Computed values

Sr$_{3}$In$_{4}$Ge$_{2}$ [C2/m, no. 12] by DFT-r2SCAN -> lattice parameter a 12.21 Å, cell length b 4.650 Å, unit-cell parameter c 9.448 Å, mass density 5.607 g/cm3, average nearest-neighbour interatomic distance 2.943 Å, lattice angle β of the conventional cell 106.8 degrees
ZrRuPdGa [I-4m2], (100) surface, 4.2 Å film by v2-sregTM -> N(E) within ~0.2 eV of E$_{F}$ 0.646 states/eV per atom
ZrPdGe [Pnma, no. 62], (001) face, 7.7 Å film by DFT-HSE06 (remark: doubtful: it includes the strain energy of another functional's geometry) -> γ$_{surf}$ 2.30 J m⁻²
GaAlSSe$_{2}$ [Cc, no. 9], (010) face, 17.2 Å film by DFT-PBEsol -> γ$_{surf}$ 0.38 J m⁻²
Cs$_{2}$Cd$_{2}$AsBi [P4mm, no. 99] by DFT-PBEsol -> N(E) within ~0.4 eV of E$_{F}$ 0.099 states/eV per atom
L12 MnPt$_{3}$, Fe substituting for Mn (Fe$_\text{Mn}$), 1 in 8 by DFT-PBEsol -> lattice parameter a 3.872 Å, avg. dopant–NN distance (12 neighbors) 2.725 Å, volume change per atom -0.059 %
Bi$_{2}$Sb$_{2}$S$_{3}$Te$_{3}$, Cd substituting for Bi (Cd$_\text{Bi}$) in a sheet, 1 in 4 by DFT-r2SCAN -> max. atomic spin moment m$_{s}$ 0.163 Bohr magnetons
Rh$_{3}$Sn [Pm-3m, no. 221] by PET-OMAD-S (machine-learned potential) -> compression modulus 220 GPa